1. yttrium indium selenide (YIn3Se6) [R3]: r²SCAN+rVV10 volumetric mass density 5.71 g cm⁻³, ΔE vs. competing phases 54 meV atom⁻¹, cohesive energy 3.84 eV atom⁻¹
2. strontium hafnium oxide (Sr2HfO4) [Pbam]: r2SCAN meta-GGA volumetric mass density 6.68 g cm⁻³, ΔE vs. competing phases 47 meV atom⁻¹, cohesive energy 6.46 eV atom⁻¹
3. HgAs2O6 [P-31m]: HSE06 hybrid DFT calculated band gap Eg 2.65 eV
4. Mn8CoNiPt6 intermetallic [P4_2/mcm]: r2SCAN meta-GGA magnetic moment 0.34 μB/atom
5. lithium bismuth gallium oxide (LiBiGa6O12) [R-3]: r²SCAN+rVV10 volumetric mass density 6.43 g cm⁻³, ΔE vs. competing phases 208 meV atom⁻¹, cohesive energy 4.57 eV atom⁻¹
6. indium hafnium sulfide (InHf4S8) [R3m], (0001) surface plane: r2SCAN meta-GGA surface energy per unit area 0.05 J m-2
7. nickel titanium oxide (NiTiO3) [R3c], (11-20) surface plane: r²SCAN+U IP 6.80 eV
8. Rb3As2Br9 [P-3m1], S(Br) center: the study of a defect (r²SCAN+rVV10, against HSE06's band edges, with one trapped carrier's self-interaction removed) E_f(defect) at EF = (EV + EC)/2 for the most favorable chemical potentials 0.43 eV, defect-related photoluminescence (PL) peak energy 0.71 eV, classical barrier for nonradiative carrier capture 0.12 eV
9. Eu6ClF13 [P3]: r2SCAN meta-GGA (remark: the magnetic order is undecided) maximum local moment m_max 6.48 μB, magnetization 1.42 T, unsigned degree of spin polarisation at EF 100 %, lowest energy among non-FM spin configurations, referenced to FM 0.0 meV per magnetic atom
10. LuSiO2(BO3) [P2_1/c]: r2SCAN meta-GGA shear modulus 44 GPa, Young's modulus 106 GPa
11. magnesium scandium rhenium nitride (MgScReN4) [P4_122]: HSEsol magnetic moment 0.00 μB/atom
12. lithium indium rhodium fluoride (Li3In3Rh4F24) [R-3]: DFT (PBEsol) magnetic moment 0.00 μB/atom